DFT results

Ba<sub>2</sub>Pd<sub>2</sub>Ge (Fdd2, no. 43); r2SCAN meta-GGA; CIELAB lightness L* 75; a* value 5; color parameter b* 8; CIE 1976 a,b chroma 9
Sc<sub>4</sub>NiGe<sub>3</sub> (Pmm2, no. 25); r2SCAN meta-GGA; ε′(633 nm) 1.5; ε<sub>2</sub> at 633 nm 15
C<sub>20</sub>H<sub>16</sub>N<sub>2</sub>O (P-1, no. 2); r2SCAN+rVV10; theoretical smallest direct gap 3.14 eV
CsLiPdF<sub>6</sub> (P312, no. 149); r2SCAN with spin–orbit coupling; r2SCAN band gap with spin-orbit coupling 2.71 eV